Calculated properties

According to r2SCAN meta-GGA, Sn4Ga3MgBa2 (P-4m2) has an ε2 at 0.5 eV excluding the intraband (Drude) term of 38, an ε2 at 0.75 eV excluding the intraband (Drude) term of 22, an ε2 at 1 eV excluding the intraband (Drude) term of 20, an ε2 at 1.25 eV excluding the intraband (Drude) term of 18, an ε2 at 1.5 eV excluding the intraband (Drude) term of 21 and an ε2 at 2 eV excluding the intraband (Drude) term of 27. According to r2SCAN meta-GGA, WTi3 (Fm-3m) has an ε2 at 0.5 eV excluding the intraband (Drude) term of 22, an ε2 at 0.75 eV excluding the intraband (Drude) term of 15, an ε2 at 1 eV excluding the intraband (Drude) term of 32, an ε2 at 1.25 eV excluding the intraband (Drude) term of 29, an ε2 at 1.5 eV excluding the intraband (Drude) term of 20 and an ε2 at 2 eV excluding the intraband (Drude) term of 14.